* AuNiPt₄(110) surface [P4/mmm], 7.8 Å thick film: HSE06 (remark: doubtful: it includes the strain energy of another functional's geometry) specific surface energy 1.79 J/m2
* KRbLi2Te2 [P4mm]: r2SCAN Debye temperature from elastic constants 191.9 K
* Tl₂LaRbI₆ [R3], Pb_{Tl} (site 1 of 2), 1 out of 6: PBEsol net spin magnetic moment per cell 0.999 Bohr magnetons, largest atomic spin magnetic moment 0.246 Bohr magnetons
* Al₂Fe₃(100) surface [Fdd2], 8.6 Å thick film: CHGNet 0.3.0 (machine-learned potential) (remark: doubtful: the cells may differ in a second way, such as a distortion that only some of them made, so their differences needn't come from the stated change) specific surface energy 1.13 J/m2
* NpAsSe [P4/nmm], neutral V_{As}, simulation box of 24 atoms: r2SCAN DOS within ~0.4 eV of EF 0.641 states/eV per atom, DOS spin polarization near EF 82.59 %, largest atomic spin magnetic moment 3.759 Bohr magnetons
* ordered Mg₀.₂₅Cd₀.₂₅Zn₀.₅Se [Pmm2], neutral V_{Se} (next to 2 Cd and 2 Zn), simulation box of 32 atoms: HSE06 theoretical widest gap in the density of states around EF 2.000 eV, theoretical electronic gap between occupied and empty levels 2.000 eV
* Ni₃Co₃Fe [P6₃/m], neutral Fe_{Ni}, simulation box of 28 atoms: PBEsol DOS within ~0.4 eV of EF 0.886 states/eV per atom, DOS spin polarization near EF -43.29 %, net spin magnetic moment per cell 38.71 Bohr magnetons, largest atomic spin magnetic moment 2.630 Bohr magnetons
* Al₄SrO₇ [C2/c], Mn_{Al} (site 1 of 2), 1 out of 8: HSE06 energy of substitution 3.85 eV
* Ca2TeCl2 [P-3m1], Br substituting for Te, 1 in 6: HSE06 (remark: doubtful: the k-mesh, or the interpolation on it, may be too coarse) net spin magnetic moment per cell 0.500 Bohr magnetons, largest atomic spin magnetic moment 0.016 Bohr magnetons
* HgPd₄La [F4̄3m]: BEEF-vdW volume per atom 19.7 Å³/atom
* NiNa₂KO₂ [I4/mmm], neutral V_{Na}, relative to the pure elements, supercell of 30 atoms: r2SCAN (remark: doubtful: the cells may be in different spin or electronic states, so their differences needn't come from the stated change) energy of formation 0.53 eV
* Cu₂AgNi [R3̄m]: r2SCAN volume per atom 12.7 Å³/atom